crystal; system; functional; remark; result
decomposition of *(CH₃)₂NNH₂ to *N(CH₃)₂ and *NH₂ on CH₂CHCH₂-modified Mo(110) (CH₂CHCH₂ coverage 2.7 nm⁻²); A = 1.12 nm²; harmonic transition-state theory on optB88-vdW//rev-vdW-DF2; "the same calculation in rev-vdW-DF2 missed its lab check on clean surfaces' barriers; the layer rearranges into a higher form than its reference, and a lower one may exist; any barrier to entering the layer is left out; may be too fast, as any rise to the separated fragments isn't counted"; log10 γ (reaction probability per gas-phase collision with the surface, no blocking by the layer, 300 °C) 0.0
decomposition of adsorbed RuCl₂(CO)₃ to adsorbed RuCl₂(CO)₂ and adsorbed CO on Ru(0001) with 3.9 preadsorbed Cl atoms per nm²; A = 1.02 nm²; harmonic transition-state theory on RPBE//rev-vdW-DF2; "the saddle has no imaginary mode on a rigid slab; the layer rearranges into a higher form than its reference, and a lower one may exist; any barrier to entering the layer is left out; may be too fast, as any rise to the separated fragments isn't counted"; log10 γ (reaction probability per gas-phase collision with the surface, no blocking by the layer, 300 °C) 0.0
dissociation of adsorbed SiH₃CH₃ into adsorbed SiH₂CH₃ and H on CH₃-precovered Ni/Si-terminated NiSi(111) (5.2 CH₃/nm²); A = 1.16 nm²; harmonic transition-state theory on optB88-vdW//rev-vdW-DF2; "the same calculation in rev-vdW-DF2 missed its lab check on clean surfaces' barriers; any barrier to entering the layer is left out; DFT didn't follow the whole path"; log10 γ (reaction probability per gas-phase collision with the surface, no blocking by the layer, 300 °C) -7.7
reaction IrCp(CO)2* → Ir(CO)2* + (Cp)* on Ir(211) precovered with 7.7 CO per nm²; A = 1.82 nm²; harmonic transition-state theory on r2SCAN+rVV10//rev-vdW-DF2; "the same calculation in rev-vdW-DF2 missed its lab check on clean surfaces' barriers; the saddle has no imaginary mode on a rigid slab; may be too fast, as any rise to the separated fragments isn't counted"; log10 γ (reaction probability per gas-phase collision with the surface, no blocking by the layer, 300 °C) 0.0
reaction Pt(CH3)3(Cp)* → Pt(cyclo[CCHCHCHCH])(CH3)3* + H* on Pt(111); -; harmonic transition-state theory on RPBE//rev-vdW-DF2; the barrier may be too low, as DFT didn't follow the whole path; log10 of the reaction probability per incident gas molecule at 300 °C -11.8
Si₂H₆(ads) → 2 SiH₃(ads) on TaSi₂(101̄2) (Si-terminated) with a preadsorbed F coverage of 15.7 nm⁻²; A = 1.53 nm²; harmonic transition-state theory on rev-vdW-DF2; "this method missed its lab check on clean surfaces' barriers; the layer has a lower arrangement that the search missed; the barrier may be too high, as the path starts above the reactants' lowest state; the surface itself rearranges; counts from the reactant's rearranged layer; the top may be too high, as its layer is in a higher form than the reactant's; the search may have missed a lower arrangement of the layer; may include a further rebuilding of the surface; a lower path, on which other bonds change too, may exist"; log10 γ (reaction probability per gas-phase collision with the surface, no blocking by the layer, 300 °C) -16.3
the reaction AlCl3* → AlCl2* + Cl* on Al-terminated γ-TiAl(110) precovered with 8.8 CH3 per nm²; 1.37 nm² cell; harmonic transition-state theory on r2SCAN+rVV10//rev-vdW-DF2; "the same calculation in rev-vdW-DF2 missed its lab check on clean surfaces' barriers; the layer has a lower arrangement that the search missed; the surface itself rearranges; counts from the reactant's rearranged layer; the search may have missed a lower arrangement of the layer; may include a further rebuilding of the surface; the layer is metastable; any barrier to entering the layer is left out; no saddle, and the path may rise further; the slab's lower magnetic state isn't used; may be too fast, as any rise to the separated fragments isn't counted"; log10 γ (reaction probability per gas-phase collision with the surface, no blocking by the layer, 300 °C) 0.0
the reaction PtCl2(CO)2* → PtCl2(CO)* + CO* on Si-terminated PtSi(011) (axes b < a < c) precovered with 5.7 I per nm²; 1.58 nm² cell; harmonic transition-state theory on optB88-vdW//rev-vdW-DF2; "the same calculation in rev-vdW-DF2 missed its lab check on clean surfaces' barriers; the surface itself rearranges; the layer rearranges into a higher form than its reference, and a lower one may exist; getting through the layer probably has a higher barrier; only an estimate, as no saddle converged; may be too fast, as any rise to the separated fragments isn't counted"; log10 γ (reaction probability per gas-phase collision with the surface, no blocking by the layer, 300 °C) -9.8